DFT results

Crystal	Symmetry	System	Functional	Result
Fe5Ir	P4/mmm	(110) surface, 7.9 Å film	optB88-vdW	net magnetic moment μ 2.36 Bohr magnetons per atom
UPtIn	P-62m	(10-10) surface, 6.3 Å film	PBEsol	surface energy per unit area 1.62 J m⁻²